Simulation summary

Cd3Mg2SSe4 (Imm2), substitutional arsenic on the selenium site (next to 1 Cd and 3 Mg), 1 in 12 by HSE12 => computed E_gap (HOMO-LUMO) 1.362 eV, net spin magnetic moment per cell 1 μB, largest local magnetic moment (spin contribution) 0.446 μB
Cu4Ag2Ni (I4mm) by EAM (force field) (remark: doubtful: it relaxed to a cell whose proportions differ from the given one's by over 8%; without LO-TO splitting) => top zone-centre optical mode 248 1/cm
TiGa2F8 (C2/m), (010) surface, 3.4 Å film by HISS+SOC => E_vac − E_VBM 9.91 eV
Ga3AlIn6P10 (C2) by SevenNet-0 (machine-learned potential) => enthalpy of formation -0.30 eV atom⁻¹